DFT results

monoclinic Sb4Se3Te3 [Pm, monoclinic] by HSE (remark: doubtful: the k-points may have missed a band edge, or a crossing of bands) -> calculated VBM–CBM gap 0.82 eV [observed: Sb2Se1.5Te1.5 (alloy): optical gap 0.09 eV (optical properties)]
fct iron platinum(1 1 0) surface, 9.5 Å film by GGA-PBEsol -> magnetic moment per atom 1.66 μB/atom
Zr2TeSe3, two-dimensional structure by HSE -> CBM depth below vacuum 5.09 eV
orthorhombic Ga2InP3(1 0 0) surface [Imm2, orthorhombic], 7.9 Å film by r²SCAN -> IP 5.57 eV